monolayer WS2 with an adsorbed Fe_2 cluster, lowest-energy isomer identified, without surface reaction | PBEsol (remark: the same calculation in r2SCAN+rVV10 missed its lab check; rests on an intact structure that is metastable against reacting with the surface) | binding energy per atom against isolated adatoms (positive if bound): 0.33 eV | energy to detach one atom as an isolated adatom: 0.65 eV | energy per atom relative to the bulk metal: 2.76 eV | binding energy per atom against free atoms (positive if bound): 2.89 eV
AlH(CH3)2 at Al-terminated TiAl(110) (γ phase) precovered by 7.3 I per nm², simulation cell of 1.37 nm² in the surface plane | rev-vdW-DF2 (remark: the surface itself rearranges; the layer rearranges into a lower form than its reference; an adsorbed state may be short-lived; the layer has a lower arrangement that the search missed; the search may have missed a lower arrangement of the layer; may include a further rebuilding of the surface) | shortest bond from adsorbate H to surface Al: 1.74 Å | longest Al-C bond length within the adsorbate: 1.97 Å | Al-H bond length within the adsorbate: 1.76 Å
NbB2 (space group P6/mmm), Mo on Nb's site | r2SCAN (remark: not checked against measurements; the ideal crystal is unstable in this method) | solution energy (against bulk Mo and bulk Nb): 1.49 eV
amorphous In-Ga-O with In:Ga = 1:2, O atom (neighbours Ga at 1.94 Å (which has 5 O), In at 2.20 Å (6 O), In at 2.22 Å (5 O), In at 2.46 Å (5 O); 1.55 Å from the defect) at an O vacancy (charge 0; the missing O was bonded to 2 In and 1 Ga; nearest metals Ga at 1.6 Å, In at 1.7 Å, In at 2.7 Å, In at 2.9 Å and Ga at 3.4 Å) | r2SCAN (remark: such values missed their lab check; a learned potential made the glass) | quadrupole coupling C_Q of ¹⁷O: -2.11 MHz | field-gradient asymmetry η: 0.20
MgO (space group Fm-3m), antimony at the magnesium position (Sb_Mg), q = -1, defect density 1×10²⁰ cm⁻³, without phonon-carrier scattering | HSE06 (partly with r²SCAN force constants) + T-matrix and Boltzmann transport (remark: the same calculation in r2SCAN missed its lab check on dopants that give free carriers) | mean phonon-defect scattering rate from the mass change alone (2 THz): 2.4 ns⁻¹ | mean phonon-defect scattering rate from the mass change alone (3 THz): 33 ns⁻¹ | mean phonon-defect scattering rate from the mass change alone (4 THz): 400 ns⁻¹ | mean phonon-defect scattering rate from the mass change alone (6 THz): 68 ns⁻¹ | mean phonon-defect scattering rate from the mass change alone (8 THz): 29 ns⁻¹ | mean phonon-defect scattering rate from the mass change alone (12 THz): 21 ns⁻¹
gaseous Fe(cod), name: (1,5-cyclooctadiene)iron | ωB97M-V//ωB97X-D3(BJ) (remark: spin-contaminated) | Fe 3d share of the orbital emptied by vertical ionization: 92 % | root-mean-square radius of the orbital emptied by vertical ionization: 1.0 Å
reaction Ir(C2H4)2(acac)* → Ir(C2H4)(acac)* + C2H4* on Ir(111) precovered with 23.0 B per nm², 1.61 nm² cell, acac: acetylacetonate | harmonic transition-state theory on rev-vdW-DF2 (remark: this method missed its lab check on clean surfaces' barriers; the layer has a lower arrangement that the search missed; the search may have missed a lower arrangement of the layer; DFT didn't follow the whole path; may be too fast, as any rise to the separated fragments isn't counted) | log10 of the forward rate constant in s⁻¹ (200 °C): 2.9 | log10 of the forward rate constant in s⁻¹ (300 °C): 4.4 | log10 of the forward rate constant in s⁻¹ (400 °C): 5.5 | log10 of the reaction probability per collision from the gas (300 °C): 0.0
non-crystalline In–Ga–Zn oxide with [In]:[Ga]:[Zn] = 3:2:1, O atom (neighbours Ga at 1.83 Å (which has 4 O), Zn at 1.92 Å (4 O), In at 2.12 Å (5 O); 2.49 Å from the defect) at an O vacancy with one H 2.4 Å away (charge -1; as H on metal; the missing O was bonded to 1 In, 1 Ga and 2 Zn; the metals nearest to the vacant site are In at 1.7 Å, In at 1.9 Å, Ga at 2.5 Å, In at 2.5 Å and In at 3.4 Å) | HSE06 ΔSCF on r²SCAN geometries (remark: not checked against measurements; a learned potential made the glass; it may ionize in a larger cell; metals trap two of the electrons, and in HSE06 such forms are almost never as stable as charge +1; without the cell's charged background, about 0.2 eV higher per unit of positive charge) | core-level O 1s binding-energy shift (relative to its element's mean in the defect-free film): -0.55 eV
NH2O⁻-induced Si–Si cleavage of SiH(OH)2-SiH3 in water (cluster model for Si), 3 additional explicit water molecules, 1 M etchant, associative mechanism | ωB97M-V/SMD//B3LYP-D4 (remark: this method missed its lab check; the change with temperature is unreliable) | Gibbs energy barrier at 80 °C (largest rise from the reactants or any minimum reached first): 33.1 kJ/mol | log10 of the Eyring rate per bond in s⁻¹ (80 °C, 1 mol/L of etchant): 8.0
SiO2(10-10) α-quartz surface bearing 7.6 vicinal silanols/nm², reaction O-H* + AlMe3 → O-AlMe2* + CH4 (first ligand exchange), 1.31 nm² slab cell | transition-state theory on rev-vdW-DF2//r²SCAN+rVV10 (remark: r2SCAN+rVV10 missed its lab check on barriers) | log10 of the rate of crossing the barrier in s⁻¹ (from the gas at 1 Torr, per free site, 300 °C): 4.5 | log10 of the rate of crossing the barrier in s⁻¹ (from the gas at 1 Torr, per free site, 400 °C): 3.7 | log10 of the rate constant of crossing the barrier in s⁻¹ (from the adsorbed state, 100 °C): 9.1 | log10 of the rate constant of crossing the barrier in s⁻¹ (from the adsorbed state, 200 °C): 9.8 | log10 of the rate constant of crossing the barrier in s⁻¹ (from the adsorbed state, 300 °C): 10.3 | log10 of the rate constant of crossing the barrier in s⁻¹ (from the adsorbed state, 400 °C): 10.6
GaSb (space group F-43m), in compression along [110], other stresses relaxed | RPBE | true compressive stress (at 12% compressive strain): 10.4 GPa | true compressive stress (at 14% compressive strain): 11.7 GPa | true compressive stress (at 15% compressive strain): 11.8 GPa | true compressive stress (at 15.5% compressive strain): 11.6 GPa | true compressive stress (at 16% compressive strain): 11.1 GPa
IrSi (space group Pnma), tantalum diffusing interstitially, lattice constants ordered as b < a < c | r2SCAN | Bader charge of Ta (in the lowest state): 1.68 e | magnetic moment of Ta (in the lowest state): 0 μB | relaxation volume (in the lowest state): 25.5 Å³ | shortest Ta-Ir distance (in the lowest state): 2.61 Å | shortest Ta-Si distance (in the lowest state): 2.65 Å
amorphous In-Ga-Zn oxide (In:Ga:Zn = 1:4:1), O atom (bonded to 3 Ga; 3.16 Å from the defect) at interstitial H (charge -1; as a hydroxyl; nearest metals Ga at 2.3 Å, Ga at 2.5 Å, Ga at 2.5 Å, Ga at 2.6 Å and Ga at 2.7 Å) | HSE06 on r²SCAN geometries (remark: such values missed their lab check; a learned potential made the glass; it may ionize in a larger cell; metals trap two of the electrons, and in HSE06 such forms are almost never as stable as charge +1) | quadrupole coupling C_Q of ¹⁷O: 4.80 MHz
the gas-phase protolysis Nb(CH3O)5 + N2H4 → Nb(NH2NH)(CH3O)4 + CH3OH | ωB97X-D3(BJ) | reaction entropy at 298 K and 1 bar: -11.0 J/(mol K) | zero-point contribution to the reaction enthalpy: -1.4 kJ/mol
monoclinic HfO2(001) film on an amorphous SiO2 substrate, O atom (bonded to 3 Si at 1.79 to 1.80 Å; 4.9 Å from the defect's centre; 4.7 Å into the amorphous SiO2 from the interface) at an O vacancy (charge +2; 2.0 Å into the amorphous SiO2 from the interface) in a stack | PBEsol ΔSCF on HSE06 geometries (remark: atoms' shifts narrowly missed their lab check; one small model of the interface; atoms move off their sites) | core-level O 1s binding-energy shift (relative to the same atom without the defect): 2.91 eV | initial-state part of the O 1s shift (relative to the same atom without the defect): 3.37 eV | final-state (screening) part of the O 1s shift (relative to the same atom without the defect): -0.46 eV
non-crystalline In–Ga–Zn oxide with [In]:[Ga]:[Zn] = 1:3:6, O atom (bonded to 2 Ga and 2 Zn; 2.59 Å from the defect) at an O vacancy holding one H (charge -1; as H on metal; the missing O was bonded to 1 Ga and 3 Zn; nearest metals Zn at 1.7 Å, Ga at 1.8 Å, Zn at 2.1 Å, Zn at 2.1 Å and Ga at 3.4 Å) | LAK on r²SCAN geometries (remark: such values missed their lab check; a learned potential made the glass; it may ionize in a larger cell; metals trap two of the electrons, and in HSE06 such forms are almost never as stable as charge +1) | quadrupole coupling C_Q of ¹⁷O: -2.26 MHz
reaction Ru(C6H6)* → Ru(cyclo[CCHCHCHCHCH])* + H* on Ru(0001) | harmonic transition-state theory on r²SCAN+rVV10//rev-vdW-DF2 (remark: the same calculation in rev-vdW-DF2 missed its lab check on barriers; an adsorbate's ring lies on the surface, and has nearly left its metal) | log10 of the backward rate constant in s⁻¹ (300 °C, per site at unit coverages): 0.5
C (space group Fd-3m), S on C's site next to interstitial H, charge 0, spin 1/2, about Cs symmetry, nucleus: C with 3 C at 1.47 to 1.55 Å and 1 S at 1.71 Å, 1.71 Å from the atom with the most spin, mean of 2 alike | DD-PBE0 on HSE06 geometries | isotropic ¹³C hyperfine coupling a: 62.0 MHz | axial ¹³C hyperfine coupling b (A∥ = a + 2b): 7.20 MHz | net spin on the atom (in its Voronoi cell): 0.079 electrons
Si-N bond-breaking reaction in wet etching of silicon nitride (modeled as a Si(NHSiH3)F2-NHSiH3 cluster) by aqueous HF2⁻ with NH4⁺, 3 more waters included explicitly, 1 mol dm⁻³ etchant with its components already associated, proceeds associatively | LC-ωPBE-D3(BJ)/SMD//B3LYP-D4 (remark: this method missed its lab check) | Gibbs energy of the reactant complex relative to the separated reactants (25 °C): 25.5 kJ/mol | Gibbs energy of the first transition state relative to the separated reactants (Si-F forms, 25 °C): 37.8 kJ/mol | Gibbs energy of the first intermediate relative to the separated reactants (adduct, 25 °C): 2.4 kJ/mol | Gibbs energy of the second transition state relative to the separated reactants (2 H transfers, 25 °C): 19.0 kJ/mol | Gibbs energy of the second intermediate relative to the separated reactants (adduct, 25 °C): -0.6 kJ/mol | Gibbs energy of the third transition state relative to the separated reactants (Si-F forms, 25 °C): 17.6 kJ/mol
a free-standing (110) film of 6 cation layers cut from tetragonal (P42/nmc) Hf0.5Zr0.5O2, indexed on a 3.6 × 3.6 × 5.2 Å cell, Hf and Zr in alternate planes, with 2 × (O added as a peroxide) on each face per 26 Å² cell | r²SCAN+rVV10 (remark: the same calculation in HSE06 missed its lab check; it may have no barrier to the lower form; only metastable; the k-mesh can miss a band edge) | ionisation energy (from the bulk band edge, mean of both faces): 8.48 eV
the second transition state in the aqueous cleavage of the Sc-O bond of Sc(OH)2(H2O)-OSi(OH)3 (a cluster model of a silicate of Sc) by HCl, 3 further explicit waters, etchant at 1 mol/L, its parts already together, a path on which the metal first binds the new group; at this point: 2 H transfers | B3LYP-D4/C-PCM | Sc-O distance (bond to the leaving group): 2.240 Å | magnitude of the imaginary frequency: 754 cm-1
SiC (space group F-43m), hydrostatic tensile loading | r2SCAN | strain energy (at 0.8% mean linear strain): 4.1 meV/atom | strain energy (at 2% mean linear strain): 24.7 meV/atom | strain energy (at 4% mean linear strain): 93.7 meV/atom | strain energy (at 6% mean linear strain): 199.3 meV/atom | strain energy (at 8% mean linear strain): 335.2 meV/atom | strain energy (at 10% mean linear strain): 495.3 meV/atom
amorphous Ga-Zn-O with Ga:Zn = 2:1, H atom (neighbours Ga at 1.69 Å (which has 2 O), Zn at 1.83 Å (4 O); nearest O at 2.58 and 2.77 Å) at an O vacancy holding one H (charge 0; as H on metal; the missing O was bonded to 2 Ga and 1 Zn; nearest metals Zn at 1.7 Å, Ga at 2.1 Å, Ga at 2.5 Å, Ga at 3.0 Å and Ga at 3.2 Å) | HSE06 on r²SCAN geometries (remark: not checked against measurements; a learned potential made the glass; it may ionize in a larger cell; this form is never the stable one in HSE06) | isotropic ¹H hyperfine coupling: 103 MHz | principal ¹H hyperfine value (smallest in size): 96.0 MHz | principal ¹H hyperfine value (middle in size): 98.0 MHz | principal ¹H hyperfine value (largest in size): 114 MHz
Mg- and Ta-codoped o-Hf0.5Zr0.5O2 (Pca2₁), Mg at 3.12% and Ta at 6.25% of the cation sublattice, 0 GPa, one Zr15Hf14Ta2MgO64 quasirandom supercell, spatially uniform +P to −P switching, cross-plane oxygen motion through Pbcm | HSE06 on r²SCAN+rVV10 geometries (remark: not checked against measurements) | switching barrier: 175.7 meV per formula unit